Crystal & Symmetry & System & Method & Remark & Result & lab value \\
\hline
In5BN5P & Cm & - & PET-MAD-S 1.6 (machine-learned potential) & - & lowest optical phonon at the zone centre (negative if imaginary) -442.6 cm⁻¹ & - \\
Ir2 Mn1 Ni1 Ta2 Zn2 & P$\bar{4}$m2 & - & PET-OMat-S (machine-learned potential) & - & lowest optical phonon at the zone centre (negative if imaginary) 79.66 cm⁻¹ & - \\
α-H$_2$O$_4$U & - & +3% isotropic strain within the (100) plane & r2SCAN+D3(BJ) & - & lowest optical phonon at the zone centre (negative if imaginary) 48.51 cm⁻¹; mean electronic relative permittivity 3.705; long-wavelength refractive index (mean over directions) 1.925 & unstrained H2O4U (β, Pbca): refractive index 1.78 (at 589 nm, greatest principal value) \\
Co2 Cu2 Pt3 & R3m & - & EAM (force field) & - & lowest optical phonon at the zone centre (negative if imaginary) 34.99 cm⁻¹ & - \\
W4AuGeC2 & P-6m2 & - & SevenNet-0 (machine-learned potential) & - & lowest optical phonon at the zone centre (negative if imaginary) 40.73 cm⁻¹ & - \\
Cu2 Pt1 Ti1 & P4/mmm & - & PET-OMat-S (machine-learned potential) & - & lowest optical phonon at the zone centre (negative if imaginary) 88.53 cm⁻¹ & - \\
RbNa2MnO4 & I-4 & - & PET-OMat-S (machine-learned potential) & - & lowest optical phonon at the zone centre (negative if imaginary) 70.61 cm⁻¹ & - \\
Al1 Ba1 O4 Pr1 & I4mm & - & SevenNet-l3i5 (machine-learned potential) & doubtful: it relaxed to a cell whose proportions differ from the given one's by over 8% & lowest optical phonon at the zone centre (negative if imaginary) 99.21 cm⁻¹ & - \\